Computed values

[HSE06@PBE] K2RbCl3(110) slab in I4/mmm, tetragonal, 6.3 Å film: ionization energy = 7.14 eV
[r²SCAN+rVV10] CoNiSi2 in Pmm2, orthorhombic: magnetic moment = 0.12 μB per atom
[SCAN] AgCuAl6 in Pmmm, Ni substituting for Cu, 1 in 4 (remark: doubtful): density of states within about 0.4 eV of the Fermi level = 0.313 states/eV per atom
[DFT (PBE)] ZrN(10-10) slab in P6_3/mmc, hexagonal, 5.5 Å film: density of states within about 0.2 eV of the Fermi level = 0.257 states/eV per atom
[DFT (PBEsol)] Nb2WCN2 in Amm2, neutral W vacancy, 30-atom cell: density of states within about 0.4 eV of the Fermi level = 0.326 states/eV per atom
[DFT (PBE)] MgCdZn2O4 in P3m1, trigonal: bulk modulus = 115 GPa
[PBE+D3(BJ)] Mg5S3Se2(11-20) slab in R3m, rhombohedral, 8.2 Å film: calculated smallest direct gap = 3.128 eV
[DFT-LDA] InGa3SbP3 in R3m: hole mass (harmonic mean over directions) = 0.341 m_e, shear modulus (Hill average) = 40.74 GPa, Young's modulus (Hill average) = 103.2 GPa, highest zone-centre vibration of the computed cell = 336.7 cm⁻¹, energy of mixing from In4SbP3 and Ga4SbP3 in the P-43m structure = 17.86 meV/atom, Poisson's ratio (Hill average) = 0.266
[PBE+D3] Cu2O(111) slab in Pn-3m, cubic, 7.3 Å film: electron affinity = 4.31 eV; vs lab value: Cu2O (cuprite, Pn-3m): electron affinity 3.1 eV (300 K, approximate)
[PET-OMat-S (machine-learned potential)] 6H-ZnS(10-10) slab, 4.4 Å film: surface energy = 0.73 J/m²
[PBE+D3(BJ)] fcc Ca(110) slab, 5.9 Å film: work function = 2.81 eV; vs lab value: Ca (Fm-3m): work function 2.87 eV (photoelectric)
[r²SCAN0] ZrTiO4(100) slab in Pmma, orthorhombic, 5.8 Å film: electron affinity = 3.24 eV
[DFT-LDA] InAl2P3(11-20) slab in P3m1, trigonal, 4.0 Å film (remark: doubtful: it includes the strain energy of another functional's geometry): surface energy = 0.76 J/m²
[DFT (PBE)] TiNbGe4 in F222, orthorhombic: lowest optical phonon at the zone centre (negative if imaginary) = 89.01 cm⁻¹
[HSE06 hybrid DFT] Pb4Sn4S4Te3Se in R3m, rhombohedral (remark: doubtful: it includes the strain energy of another functional's geometry): energy of mixing from PbSnSSe and PbSnSTe in the R3m structure = 3.241 meV/atom
[DFT (PBEsol)] SrFe2As2(101) slab in I4/mmm, tetragonal, 3.7 Å film: electron affinity = 4.27 eV
[HSE06 hybrid DFT] InGa2PAs2(11-20) slab in P3m1, trigonal, 8.1 Å film: calculated band gap = 1.78 eV
[DFT (PBE)] B2 CoAl(110) slab, 10.1 Å film: work function = 4.86 eV
[PET-OMat-S (machine-learned potential)] Nb2S3Se in P3m1, trigonal, neutral S-site vacancy (VS) (site 3 of 3), 24-atom cell, from the pure elements (remark: doubtful: it includes the strain energy of another functional's geometry): formation energy = 2.50 eV
[DFT (PBE)] WGeSi in Amm2, orthorhombic, Sn dopant on a Ge site (SnGe) (next to 1 Ge, 4 Si and 5 W), 25% Sn: density of states within about 0.4 eV of the Fermi level = 0.220 states/eV per atom
[r2SCAN meta-GGA] HfTa2Si6(001) slab in C222, orthorhombic, 6.6 Å film: work function = 4.11 eV
[DFT (PBEsol)] TiNbC2 in P4/mmm, tetragonal: lattice constant a = 3.102 Å, lattice constant c = 4.364 Å
[DFT-LDA] PtNiGe2(100) slab in Pmn2_1, orthorhombic, 3.6 Å film: surface energy = 1.29 J/m²
[DFT (PBE)] IrNiCuAl3 in P4mm: volume = 13.1 Å³ per atom
[DFT (PBEsol)] HfCoNiSi2 in I-4m2, Pd substituting for Co, 1 in 5: density of states within about 0.4 eV of the Fermi level = 0.617 states/eV per atom, spin polarisation near the Fermi level = -1.48 %, largest spin moment on one atom = 0.334 μB
[rev-vdW-DF2] TiTaC2 in R-3m, rhombohedral: density of states within about 0.4 eV of the Fermi level = 0.293 states/eV per atom
[HSE03] PbSnSe2(11-20) slab in R-3m, rhombohedral, 8.7 Å film: electron affinity = 3.58 eV
[DFT (PBEsol)] PtHgIn in P3m1, trigonal, Ge dopant on an In site (GeIn) (site 3 of 3), 1 in 12: substitution energy = 0.32 eV
[DFT (PBEsol)] AlBN2 in P3m1, trigonal, neutral B-site vacancy (VB), under -1% of biaxial strain in the (0001) plane, 36-atom cell (remark: doubtful: the moment doesn't fit the electron count, so bands are partly filled on this k-mesh): net spin moment of the cell = 1.202 μB, largest spin moment on one atom = 0.184 μB
[DFT (PBEsol)] CoNi3B2(110) slab in Fmm2, orthorhombic, 7.2 Å film: work function = 4.95 eV
[HSE06@PBE] GeSiO4(001) slab in P2_1, monoclinic, 21.1 Å film: ionization energy = 9.51 eV
[HSE06@PBE] LiCl in P3m1, trigonal, Se dopant on a Cl site (SeCl), 1 in 18: calculated widest gap near the Fermi level = 3.534 eV, calculated gap between filled and empty levels = 1.767 eV, net spin moment of the cell = 1 μB, largest spin moment on one atom = 0.347 μB; vs lab value: undoped LiCl (NaCl structure, Fm-3m): band gap 9.4 eV